When a Li interstitial defect in aluminum nitride (AlN) (net charge +1 e) is calculated with PBEsol, the Li-N bond length (3 nearest N atoms) is 1.93 angstrom, the harmonic lithium–nitrogen stretch constant for the 3 closest nitrogen atoms is 2.6 eV/Å², the Li-Al bond length (3 nearest Al atoms) is 2.23 angstrom, the harmonic lithium–aluminum stretch constant for the 3 closest aluminum atoms is 5.4 eV/Å², the distance from Li to each of its 4th through 6th closest Al neighbors is 2.36 angstrom and the Li–Al stretching force constant for the 4th to 6th nearest Al atoms is 3.9 eV/Å².